DFT results

1. reduced-density amorphous InGaZnO4 (ρ = 5.24 g cm⁻³), O atom (bonded to 1 Ga and 3 Zn at 1.85 to 2.43 Å), defect-free, quenched sample 3: r2SCAN with semicore states (remark: such values missed their lab check; a learned potential made the glass) nuclear quadrupole coupling constant C_Q of ¹⁷O 4.12 MHz